DFT results

At the r²SCAN+rVV10 level, HfI4 adsorbed on a full inhibitor layer of (dimethylamino)trimethylsilane (bound by SiMe3(NMe2) → SiC5H14N* + ½ H2; 1.9 per nm²), less one molecule per cell, on bare Ru(0001) surface (1.57 nm² supercell) shows a nearest-neighbor distance from the molecule's I to surface Ru of 2.71 Å, a nearest-neighbor distance from the molecule's Hf to surface Ru of 2.46 Å, a vertical distance of the precursor's Hf above the undisturbed layer's highest heavy atom of -2.5 Å and a net Bader charge of the adsorbed molecule of -0.05 e.